Formula & Space group & Case & Functional & Remark & Result \\
\hline
Ca2CoNiN2 & Pmmm & Fe substituting for Co, 1 in 4 & GGA-PBEsol & doubtful & density of states within about 0.4 eV of the Fermi energy 0.514 states/eV per atom; spin polarisation in the vicinity of the Fermi level 0.22 %; cell spin magnetic moment 0.783 μ_B; max. atomic spin moment m$_s$ 1.728 μ_B \\
BaPd3Ga2 & P6/mmm & Zn substituting for Pd, 1 in 18 & GGA-PBEsol & - & density of states within about 0.4 eV of the Fermi energy 0.384 states/eV per atom \\
HfTiSi & P31m & - & GGA-PBEsol & - & density of states within about 0.4 eV of the Fermi energy 0.654 states/eV per atom \\
HfPt3Se6Te2 & P3m1 & Bi substituting for Se (site 2 of 6), 1 in 18 & rVV10 & - & density of states within about 0.4 eV of the Fermi energy 0.353 states/eV per atom \\
ordered VPtS$_{0.5}$Se$_{3.5}$ & Pm, #6 & $\mathrm{Te_{Se}}$ (site 2 of 7), on 1 of 14 sublattice sites & rVV10 & - & density of states within about 0.4 eV of the Fermi energy 0.473 states/eV per atom; spin polarisation in the vicinity of the Fermi level 42.56 %; cell spin magnetic moment 3.456 μ_B; max. atomic spin moment m$_s$ 1.032 μ_B \\
Ba$_2$RhPdGa & P4/nmm, #129 & - & GGA-PBEsol & - & density of states within about 0.4 eV of the Fermi energy 0.446 states/eV per atom \\
Zr4RuPd & P4/mmm & - & rVV10 & - & density of states within about 0.4 eV of the Fermi energy 0.840 states/eV per atom \\
LaRh3Ga2 & P6/mmm & Ca substituting for La, 1 in 6 & GAM & - & density of states within about 0.4 eV of the Fermi energy 0.584 states/eV per atom \\
ordered RhNiAs$_{0.5}$P$_{0.5}$ & P4mm, #99 & $\mathrm{Cu_{Rh}}$ (next to 1 P), on 1 of 8 sublattice sites & HSE & - & density of states within about 0.4 eV of the Fermi energy 0.263 states/eV per atom \\
MnFe$_2$Ni$_3$ & P4/mmm, #123 & $\mathrm{Au_{Ni}}$ (site 4 of 4), with 16.7% gold & r²SCAN & - & density of states within about 0.4 eV of the Fermi energy 0.578 states/eV per atom; spin polarisation in the vicinity of the Fermi level -53.55 %; cell spin magnetic moment 23.19 μ_B; max. atomic spin moment m$_s$ 3.801 μ_B \\
LaPtSn & P31m, #157 & $\mathrm{Va_{Pt}}$[0] (next to 3 La and 6 Sn), supercell of 27 atoms & MGGAC & - & density of states within about 0.4 eV of the Fermi energy 0.414 states/eV per atom \\
Hf$_2$Zr$_3$C$_2$N$_3$ & Cm, #8 & $\mathrm{Va_{N}}$[0] (site 2 of 3), supercell of 30 atoms & r2SCAN-L & - & density of states within about 0.4 eV of the Fermi energy 0.275 states/eV per atom \\